DFT results

crystal & symmetry & method & remark & optical absorption edge at 1 μm⁻¹ (direct transitions only) [eV] & theoretical optical absorption onset relative to Eg [eV] & optical absorption edge at 10 μm⁻¹ (direct transitions only) [eV] & α_dir(589 nm) [per μm] & photovoltaic efficiency limit of a 0.5 μm film from direct optical transitions [%] \\
\hline
Dy2GeO5 & C2/c & r2SCAN shifted to the HSE06 gap & 4f levels left out & 5.96 & 0.20 & 6.79 & 0.00 & 0.0 \\
Cs2Cu3ZrF12 & R-3m & r2SCAN shifted to the HSE06 gap & - & 5.00 & 0.29 & 5.76 & 0.00 & 0.0 \\
C12H20AuF6N4Sb & P-1 & r2SCAN+rVV10 shifted to the HSE06 gap & - & 4.44 & 0.10 & 5.34 & 0.00 & 0.0 \\
chromium(III) fluoride (CrF3) & C2/m & r2SCAN+U+rVV10 shifted to the HSE06 gap & - & 5.41 & 0.11 & 8.27 & 0.00 & 0.0 \\
MnAlCl5 & C2/c & r2SCAN+U+rVV10 shifted to the HSE06 gap & - & 5.41 & 0.20 & 5.54 & 0.00 & 0.0 \\
Na2NdHoO4 & I-4m2 & r2SCAN shifted to the HSE06 gap & 4f levels left out & 5.39 & 0.10 & 6.11 & 0.00 & 0.0 \\
C12H28O4P2Se4 & P-1 & r2SCAN+rVV10 shifted to the HSE06 gap & - & 3.56 & 0.23 & 3.58 & 0.00 & 1.1 \\
Ca2LaBiO6 & R-3 & r2SCAN shifted to the HSE06 gap & - & 4.16 & 0.25 & 4.22 & 0.00 & 0.0 \\
Bi2ZnSnO6 & P21/c & r2SCAN shifted to the HSE06 gap & - & 4.14 & 0.11 & 4.29 & 0.00 & 0.0 \\
Ac2Mn2O3Se2 & I4/mmm & r2SCAN shifted to the HSE06 gap & - & 3.36 & 0.68 & 3.61 & 0.00 & 1.5 \\
Cs2RbCdF5 & Immm & r2SCAN shifted to the HSE06 gap & - & 7.15 & 0.98 & 7.76 & 0.00 & 0.0 \\
C5H8FNO2 & P212121 & r2SCAN+rVV10 shifted to the HSE06 gap & - & 7.09 & 0.13 & 7.75 & 0.00 & 0.0 \\
GdCrF6 & R-3 & r2SCAN+U shifted to the HSE06 gap & - & 5.98 & 0.12 & 8.62 & 0.00 & 0.0 \\
AuAsOS & P21 & r2SCAN shifted to the HSE06 gap & - & 2.90 & 0.04 & 3.45 & 0.00 & 5.6 \\
β-strontium uranate & - & r2SCAN shifted to the HSE06 gap + SOC & - & 3.83 & 0.29 & 4.62 & 0.00 & 0.3 \\
C13H16N2O6S & P1 & r2SCAN+rVV10 shifted to the HSE06 gap & - & 3.54 & 0.02 & 4.32 & 0.00 & 1.0 \\